When Mg on the Ba site (Mg$_{Ba}$) (20-fold site) in orthorhombic Ba$_{2}$SiO$_{4}$ in Pnma (on 1 of 8 sublattice sites) is calculated with DFT (LDA) (remark: doubtful: it includes the strain energy of another functional's geometry), the substitution energy E$_{sub}$ is 2.68 eV.
We ran SevenNet-l3i5 (machine-learned potential) on Cl substituting for O in Cs2KIrO6 in Fm-3m (1 in 24) and found that its substitution energy E$_{sub}$ is -2.27 eV.
We ran DFT-HSE06 on Cd at the Al position (Cd$_{Al}$) (site 2 of 3) in ordered In$_{0.2}$Ga$_{0.2}$Al$_{0.6}$P in P1 (substitution level 1/12) (remark: doubtful: it includes the strain energy of another functional's geometry) and found that its substitution energy E$_{sub}$ is 2.47 eV.
When H on the N site (H$_{N}$) (site 2 of 3) in Nb$_{4}$VN$_{5}$ in P-6m2 (on 1 of 20 sublattice sites) is calculated with DFT-r2SCAN, the substitution energy E$_{sub}$ is 4.71 eV.
We ran SevenNet-l3i5 (machine-learned potential) on Al on the Ga site (Al$_{Ga}$) in In$_{5}$Ga$_{3}$As$_{8}$ in R3 (on 1 of 6 sublattice sites) and found that its substitution energy E$_{sub}$ is -0.28 eV.
When Au on the Mg site (Au$_{Mg}$) (site 3 of 3) in Ba$_{2}$Mg$_{4}$Sn$_{3}$Ge in C222 (on 1 of 12 sublattice sites) is calculated with vdW-DF2 (remark: doubtful: it includes the strain energy of another functional's geometry), the substitution energy E$_{sub}$ is 0.25 eV.
When Ga on the Zn site (Ga$_{Zn}$) in RbZn$_{2}$BO$_{3}$Br$_{2}$ in R32 (on 1 of 8 sublattice sites) is calculated with PET-OMat-S+D3(BJ) (machine-learned potential), the substitution energy E$_{sub}$ is 0.35 eV.
We ran DFT-PBEsol on Ga on the Si site (Ga$_{Si}$) in Ag$_{2}$In$_{2}$SiS$_{6}$ in Cc (on 1 of 4 sublattice sites) and found that its substitution energy E$_{sub}$ is 1.29 eV.
When Sc on the In site (Sc$_{In}$) in cubic In$_{2}$Ge$_{2}$O$_{7}$ (on 1 of 8 sublattice sites) is calculated with DFT-r2SCAN, the substitution energy E$_{sub}$ is -5.03 eV.
When Li on the Sn site (Li$_{Sn}$) in CdI2-type SnSe$_{2}$ (on 1 of 9 sublattice sites) is calculated with PET-OMat-S (machine-learned potential) (remark: doubtful: it includes the strain energy of another functional's geometry), the substitution energy E$_{sub}$ is 1.37 eV.
We ran BEEF-vdW on Sn on the Ge site (Sn$_{Ge}$) (8-fold site) in Y$_{2}$Pt$_{4}$InGe$_{3}$ in C222 (on 1 of 9 sublattice sites) (remark: doubtful: it includes the strain energy of another functional's geometry) and found that its substitution energy E$_{sub}$ is -0.08 eV.
We ran DFT-r2SCAN on Zn on the Ga site (Zn$_{Ga}$) (site 1 of 3) in Ga$_{3}$Al$_{4}$N$_{7}$ in Cm (on 1 of 6 sublattice sites) and found that its substitution energy E$_{sub}$ is 2.73 eV.
When As on the S site (As$_{S}$) in Mg$_{2}$CuGaS$_{4}$ in I-42m (on 1 of 16 sublattice sites) is calculated with DFT-PBEsol (remark: doubtful), the substitution energy E$_{sub}$ is 2.52 eV.
We ran DFT (LDA) on K substituting for La (site 1 of 2) in La6Sb5Se in C2/m (1 in 18) (remark: doubtful: it includes the strain energy of another functional's geometry) and found that its substitution energy E$_{sub}$ is 2.38 eV.
When Sn on the Al site (Sn$_{Al}$) (5-fold site) in Ca$_{2}$Pt$_{4}$Al$_{3}$Si in P-4m2 (on 1 of 12 sublattice sites) is calculated with BEEF-vdW (remark: doubtful: it includes the strain energy of another functional's geometry), the substitution energy E$_{sub}$ is 0.94 eV.
We ran DFT-PBEsol on Si on the As site (Si$_{As}$) in In$_{4}$NP$_{2}$As in Pm (on 1 of 4 sublattice sites) and found that its substitution energy E$_{sub}$ is 1.41 eV.